Calculated properties

Calculations on Mg3Zn3S2Te2Se2 (Cm) with PBEsol yield a ΔEf of -0.83 eV atom⁻¹.
Calculations on AcZn₂PAs₂N₂ (Fmm2) with r2SCAN yield a nearest-neighbor distance averaged over As atoms of 2.301 Å.
With PET-OMat-S (machine-learned potential), we obtain for W₂Cu₃Zn intermetallic (P4/mmm) a V/N of 13.6 A^3/atom.
Calculations on CoCuNi₂ intermetallic (P2/m) with EAM (force field) yield a bulk modulus B0 of 168 GPa.
With r²SCAN+D3(BJ), we obtain for O1-NiO₂ (P-3m1) (+0.8% uniaxial strain along [1-100]) a V/N of 9.8 A^3/atom.
Calculations on barium titanium nitride (BaTiN₂) (I-42d) with mBEEF yield a direction-averaged hole mass mh (harmonic mean) of 0.680 m₀.
With PBEsol, we obtain for AuIn2Sn (I-4m2) (remark: doubtful: the cell is unstable against strain in DFT) a second-order elastic constant C11 of 55.42 GPa, a second-order elastic constant C12 of 78.59 GPa, a second-order elastic constant C13 of 64.00 GPa, a second-order elastic constant C33 of 66.42 GPa and a second-order elastic constant C44 of 4.42 GPa.
Calculations on sodium silver gold selenide (Na₂AgAuSe₂) (P-6m2) (on the lattice of Na2AgAuTe2) with MACE-MPA-0 (machine-learned potential) (remark: without LO-TO splitting) yield a highest optical phonon frequency at Γ of 126 cm-1.